Computed values

HISS run on As substituting for the C atom at a dangling-bond site (three Si back bonds) near the interface between SiO2 and the polar faces of 4H-SiC, 0.9 Å deep in 4H-SiC, interface 2, C-face (000-1) 4H-SiC/SiO2 (remark: one site in one model; shallow levels aren't counted) finished: lowest-formation-energy charge state with the Fermi level at the valence band edge of 4H-SiC = 1 e, equilibrium charge state at EF = EC in 4H-SiC = 0.00 e